DFT results

diindium selenide (In2Se) in #12, Tl replacing In (Tl_In) (next to 4 In and 2 Se), 1 out of 16
functional: DFT-PBEsol
substitution energy: -0.04 eV

TiZn3 in #194, (0001) surface, t_film = 10.7 Å
functional: DFT-PBEsol
work function Φ: 4.06 eV

Ga4AlP4As in #119, (100) surface, t_film = 7.8 Å
functional: DFT-PBEsol
ionization energy: 5.29 eV

Hf3Sn2Se5Te5 in #1, neutral vacant Te site (Va_Te) (site 3 of 5), 30 atoms per supercell, pure elements as reference
functional: r²SCAN+D3(BJ)
formation energy E_f: 2.44 eV

fergusonite lutetium orthotantalate in #15, Sc replacing Lu (Sc_Lu), 1 out of 4
functional: DD-RSH-CAM
calculated max. energy gap near E_F: 6.634 eV
calculated electronic gap between occupied and empty levels: 6.634 eV

FrCrSe2 in #160, (11-20) surface, t_film = 7.7 Å
functional: revTPSS
largest local spin magnetic moment μ_spin: 3.223 μ_B

Mg3CdSn2O8 in #12, neutral vacant O site (Va_O) (next to 1 Cd, 1 Mg and 2 Sn), supercell of 28 atoms
functional: DSH
calculated max. energy gap near E_F: 3.042 eV
calculated electronic gap between occupied and empty levels: 3.042 eV

Ba3RuCu2O9 in #164, neutral vacant Ba site (Va_Ba) (site 1 of 2), 30 atoms per supercell, pure elements as reference
functional: DFT-PBEsol
remark: doubtful
formation energy E_f: 8.32 eV

Pb4CdS3Se2 in R3m, (11-20) surface, 8.3 Å film
functional: hybrid DFT (HSE06)
calculated band gap: 2.17 eV

Zr3NbAl12 in #99, neutral Zr-on-Al antisite (Zr_Al) (site 1 of 8), 64 atoms per supercell, pure elements as reference
functional: hybrid DFT (HSE06)
remark: doubtful: it includes the strain energy of another functional's geometry
formation energy E_f: 0.83 eV

MgCdTe2 in #8, Zn replacing Cd (Zn_Cd) (site 1 of 2), 1 out of 12
functional: hybrid DFT (HSE06)
calculated max. energy gap near E_F: 2.339 eV
calculated electronic gap between occupied and empty levels: 2.339 eV

ZrTi2N3 in #164, C replacing N (C_N) (site 4 of 4), 1 out of 24
functional: DFT (r2SCAN)
substitution energy: 1.73 eV